Computed values

DFT (PBE) gives the ruthenium cobalt silicide RuCoSi4 (R-3m) (pressure: 5 GPa) a density of states within about 0.2 eV of the Fermi level of 0.312 states/eV per atom.
r2SCAN+rVV10 gives the molybdenum rhenium selenide MoReSe4 (P-6m2) a density of states within about 0.2 eV of the Fermi level of 0.596 states/eV per atom.
RPBE gives a two-dimensional crystal of SnSTe a density of states within about 0.2 eV of the Fermi level of 0.706 states/eV per atom.
LAK predicts that MgIn2SbP (P6_3mc) has a density of states within about 0.2 eV of the Fermi level of 0.175 states/eV per atom.
DFT (PBEsol) predicts that AlB2-type vanadium diboride (P6/mmm) has a density of states within about 0.2 eV of the Fermi level of 0.409 states/eV per atom and a mean Fermi velocity of 4.858 10⁵ m/s.
DFT-LDA predicts that B1 zinc telluride has a density of states within about 0.2 eV of the Fermi level of 0.491 states/eV per atom, a mean Fermi velocity of 6.853 10⁵ m/s, a shear modulus (Hill average) of 27.64 GPa, a Young's modulus (Hill average) of 73.22 GPa, an elastic constant C11 of 122.6 GPa and an elastic constant C12 of 42.94 GPa. Experimentally, ZnTe (F-43m) has a shear modulus of 23.5 GPa and a Young's modulus of 61.3 GPa (bulk sample, nanoindentation).
DFT (PBE) gives the Ta-Al compound TaAl2 (Cmmm) (in the TaZn2 lattice) a density of states within about 0.2 eV of the Fermi level of 0.448 states/eV per atom.
optB88-vdW gives PdNi3Ge4 (Pm) (+2% uniaxial strain along [010]) a density of states within about 0.2 eV of the Fermi level of 0.342 states/eV per atom.
rSCAN gives Ga6BSi2 (P-62m) (remark: doubtful) a density of states within about 0.2 eV of the Fermi level of 0.336 states/eV per atom.
DFT (PBE) predicts that WAsI (P-6m2) (at 1 GPa) has a density of states within about 0.2 eV of the Fermi level of 0.748 states/eV per atom.
DFT-LDA gives a two-dimensional crystal of hafnium ditelluride a density of states within about 0.2 eV of the Fermi level of 0.311 states/eV per atom.
LAK gives the barium strontium ruthenium oxide BaSrRuO4 (I4mm) (biaxial ε∥ = -4.5%, (001) plane) a density of states within about 0.2 eV of the Fermi level of 0.379 states/eV per atom.
DFT (PBEsol) predicts that aluminum antimonide (Cmcm) (+3% strain applied along the [010] axis) has a density of states within about 0.2 eV of the Fermi level of 0.375 states/eV per atom and a uniaxial stress, positive in tension of 1.510 GPa.
LDA (VWN) predicts that IrMn (P4/mmm) (remark: not the ground state) has a density of states within about 0.2 eV of the Fermi level of 1.080 states/eV per atom, a mean Fermi velocity of 4.562 10⁵ m/s, a spin polarisation near the Fermi level of 12.77 % and a largest spin moment on one atom of 1.105 μB.
DFT (PBEsol) gives ZrGeSb (P4/nmm) (+3% shear, axes [100] and [001]) a density of states within about 0.2 eV of the Fermi level of 0.346 states/eV per atom, an energy relative to the unstrained cell of 4.741 meV/atom and a shear stress of 2.528 GPa.
r2SCAN meta-GGA gives eta-Hf3N2 (R-3m) a density of states within about 0.2 eV of the Fermi level of 0.254 states/eV per atom.
AM05 predicts that the magnesium mercury zinc oxide Mg2HgZnO4 (P4mm) (remark: doubtful) has a density of states within about 0.2 eV of the Fermi level of 0.039 states/eV per atom.
SCAN predicts that Zr2CSn MAX phase (P6_3/mmc) (biaxial ε∥ = -0.75%, (0001) plane) has a density of states within about 0.2 eV of the Fermi level of 0.391 states/eV per atom.
DFT-LDA gives ZnAl (Pm-3m) a density of states within about 0.2 eV of the Fermi level of 0.380 states/eV per atom and a mean Fermi velocity of 17.02 10⁵ m/s.
optB88-vdW predicts that Hg2STe (R3m) (+1.5% uniaxial strain along [11-20]) has a density of states within about 0.2 eV of the Fermi level of 0.087 states/eV per atom, an energy relative to the unstrained cell of 0.546 meV/atom and a uniaxial stress, positive in tension of 0.411 GPa.
rSCAN predicts that ordered PdGe0.5Si0.5 (Pmc2_1) (+1.8% shear, axes [001] and [100]) has a density of states within about 0.2 eV of the Fermi level of 0.269 states/eV per atom.
DFT (PBEsol) predicts that WMo4As4P (Cm) (+1.6% biaxial strain in the (001) plane) has a density of states within about 0.2 eV of the Fermi level of 0.451 states/eV per atom, an energy relative to the unstrained cell of 10.28 meV/atom and a mean in-plane stress, positive in tension of 6.536 GPa.
DFT (PBEsol) gives ordered W0.5Mo0.5C (P6_3/mmc) a density of states within about 0.2 eV of the Fermi level of 0.282 states/eV per atom.
DFT (PBEsol) predicts that Sb2TiAlO6 (Pmm2) (pressure: 2.5 GPa) has a density of states within about 0.2 eV of the Fermi level of 0.204 states/eV per atom, a spin polarisation near the Fermi level of 50.18 % and a largest spin moment on one atom of 0.505 μB.
r2SCAN meta-GGA predicts that LaIrSi3 (I4mm) (-1% biaxial strain in the (001) plane) has a density of states within about 0.2 eV of the Fermi level of 0.296 states/eV per atom, an energy relative to the unstrained cell of 2.696 meV/atom and a mean in-plane stress, positive in tension of -2.409 GPa.
DFT (PBEsol) predicts that Fe6PdNi (P4/mmm) (-1.5% biaxial strain in the (001) plane) (remark: doubtful) has a density of states within about 0.2 eV of the Fermi level of 0.928 states/eV per atom.
DFT (PBE) gives CsCl-type TiCo (remark: doubtful) a density of states within about 0.2 eV of the Fermi level of 1.462 states/eV per atom and a mean Fermi velocity of 2.977 10⁵ m/s.
DFT (PBE) gives rutile VO2 (P42/mnm) a density of states within about 0.2 eV of the Fermi level of 0.511 states/eV per atom and a spin polarisation near the Fermi level of 96.58 %.
DFT (PBEsol) predicts that TaNbCN (Pmm2) (-1% strain applied along the [010] axis) has a density of states within about 0.2 eV of the Fermi level of 0.519 states/eV per atom.
DFT (PBE) predicts that Au3In4Sn2 (P-3m1) (+0.75% uniaxial strain along [0001]) has a density of states within about 0.2 eV of the Fermi level of 0.365 states/eV per atom.
r2SCAN meta-GGA gives the Th-Fe compound ThFe2 (Fd-3m) (pressure: 9 GPa) a density of states within about 0.2 eV of the Fermi level of 1.045 states/eV per atom, a spin polarisation near the Fermi level of -46.81 % and a largest spin moment on one atom of 2.316 μB.
r2SCAN meta-GGA gives the Mo-Al compound MoAl3 (I4/mmm) (ε = +1.6% along [110], all other strain components zero) a density of states within about 0.2 eV of the Fermi level of 0.702 states/eV per atom, a mean Fermi velocity of 3.419 10⁵ m/s, an energy relative to the unstrained cell of 3.746 meV/atom and a uniaxial stress, positive in tension of 4.992 GPa.